DFT results

Calculations on a C atom (in C2H6Al; bonded to 3 H and Al) of the adsorbed product of the step AlMe3 → AlMe2* + Me* on clean (110) surface of copper (coverage = 0.93/nm2) with PBEsol ΔSCF on r²SCAN+rVV10 geometries (remark: its lab check passed, but had no case like this; the product may have lower forms) yield a C 1s core-level binding energy (CLBE, Fermi-level reference, aligned to one measured peak) of 283.43 eV.

Calculations on a C atom (in C9H17N2O3Ti; bonded to 3 H and N; one of 4 alike) of the adsorbed product of the step O-Ti(C5H5)(NMe2)2* + O3 → O-Ti(NMe2)2(C5H5O3)* (earlier: TiCp(NMe2)3 binds at O-H and loses NMe2 as HNMe2) on α-cristobalite SiO2(101) with 4.9 Q³ silanols/nm² (coverage = 0.61/nm2) with PBEsol ΔSCF on r²SCAN+rVV10 geometries (remark: its lab check passed, but had no case like this; the product may have lower forms) yield a C 1s BE (vs. E_vac of the adsorbate-free surface, one-point calibration to experiment) of 291.22 eV.

Calculations on a C atom (bonded to O and 2 C, and to Ge of the surface) of intact adsorbed acetylacetone (enol) on clean Si0.5Ge0.5(100)-p(2×2) with buckled dimers (coverage = 0.82/nm2) with HSE06 ΔSCF on r²SCAN+rVV10 geometries (remark: one random arrangement of the alloy) yield a C 1s BE (vs. E_vac of the adsorbate-free surface, one-point calibration to experiment) of 290.52 eV.

Calculations on a C atom (in CH3O; bonded to 3 H and O) of the adsorbed product of the step MeOH → OMe* + H* (MeOH dissociates at a bond to H) on bare rutile TiO2(110) (coverage 0.87 per nm²) with HSE06 ΔSCF on r²SCAN+rVV10 geometries (remark: the product may have lower forms) yield a C 1s BE (vs. E_vac of the adsorbate-free surface, one-point calibration to experiment) of 291.96 eV.

With r²SCAN ΔSCF on r²SCAN+rVV10 geometries, we obtain for a C atom (bonded to H, 2 C and Mo, and to W of the surface; C-C 1.43 Å, C-Mo 2.26 Å, C-surface W 2.45 Å) of intact adsorbed Mo(C6H6)2 on bare W(110) (coverage 0.88 per nm²) (remark: its lab check passed, but had no case like this; partly dissociated, with a bond stretched by over 18%) a C 1s core-level binding energy (CLBE, Fermi-level reference, aligned to one measured peak) of 284.88 eV.

With r²SCAN ΔSCF on r²SCAN+rVV10 geometries, we obtain for a C atom (in C7H11NZr; bonded to H, 2 C and Zr; one of 5 alike) of the adsorbed product of the step O-H* + O-Zr(C5H5)(NMe2)2* → (O)2Zr(C5H5)(NMe2)* + HNMe2 (earlier: ZrCp(NMe2)3 binds at O-H and loses NMe2 as HNMe2) on (-111)-oriented monoclinic HfO2 after surface hydroxylation (2.3 × 10¹⁴ terminal and 2.3 × 10¹⁴ bridging OH groups/cm²) (coverage = 0.76/nm2) (remark: its lab check passed, but had no case like this; the product may have lower forms) a C 1s BE (vs. E_vac of the adsorbate-free surface, one-point calibration to experiment) of 289.38 eV.

Calculations on a C atom (in C3H9Si; bonded to 3 H and Si; one of 3 alike) of the adsorbed product of the step N-H* + SiMe3(NMe2) → N-SiMe3* + HNMe2 on θ-TaN(0001), with a full layer of NH in the places of the next N (coverage 1.12 per nm²) with r²SCAN ΔSCF on r²SCAN+rVV10 geometries (remark: its lab check passed, but had no case like this; an idealized termination; the program warned about the relaxation's electronic state; the slab is probably too thin, so it may be 0.4 eV off; the product may have lower forms; the hole is probably overscreened in this small cell) yield a C 1s core-level binding energy (CLBE, Fermi-level reference, aligned to one measured peak) of 284.49 eV.

Calculations on a C atom (in C5H12AlO; bonded to 3 H and Al) of reacted AlMe2(OiPr) (split into C5H12AlO (on Ta) and H (on Ta)) on bare Ta(110) (coverage 0.81 per nm²) with r²SCAN ΔSCF on r²SCAN+rVV10 geometries (remark: its lab check passed, but had no case like this; other products may be lower; a charge-transfer final state, so the main line may lie higher) yield a C 1s core-level binding energy (CLBE, Fermi-level reference, aligned to one measured peak) of 283.73 eV.

With HSE06 ΔSCF on r²SCAN+rVV10 geometries, we obtain for a C atom (in C12H9Co2O6; bonded to O and Co; C-O 1.23 Å, C-Co 1.66 Å) of reacted dicobalt hexacarbonyl tert-butylacetylene (split into C12H9Co2O6 (on N and Si) and H (on N)) on adsorbate-free β-Si3N4(0001) (coverage = 0.67/nm2) (remark: its lab check passed, but had no case like this; the surface is metastable, as it has a lower form; other products may be lower; less sure, as electrons probably drifted into a level that the hole pulls down) a C 1s BE (vs. E_vac of the adsorbate-free surface, one-point calibration to experiment) of 292.08 eV.

With PBEsol ΔSCF on r²SCAN+rVV10 geometries, we obtain for a C atom (bonded to 3 H and Pt; C-Pt 2.05 Å) of intact adsorbed Pt(MeCp)Me3 on pristine p(2×2)-reconstructed Si(100) with buckled dimers (coverage = 0.85/nm2) (remark: its lab check passed, but had no case like this; partly dissociated, with a bond stretched by over 18%; at best metastable, as a reacted form is lower) a C 1s BE (vs. E_vac of the adsorbate-free surface, one-point calibration to experiment) of 288.75 eV.

With RPBE ΔSCF on r²SCAN+rVV10 geometries, we obtain for a C atom (bonded to 3 H and Pt; one of 3 alike) of intact adsorbed Pt(MeCp)Me3 on bare Ru(0001) (coverage 0.99 per nm²) (remark: its lab check passed, but had no case like this; partly dissociated, with a bond stretched by over 18%; at best metastable, as a reacted form is lower) a C 1s core-level binding energy (CLBE, Fermi-level reference, aligned to one measured peak) of 283.31 eV.

Calculations on a C atom (bonded to 3 H and C) of intact adsorbed Si(nPr)(OMe)3 on hydroxylated m-ZrO2(-111) at a bridging OH coverage of 4.5 nm⁻² (coverage = 0.75/nm2) with HSE06 ΔSCF on r²SCAN+rVV10 geometries (remark: its lab check passed, but had no case like this; a bond of the surface opens) yield a C 1s BE (vs. E_vac of the adsorbate-free surface, one-point calibration to experiment) of 290.36 eV.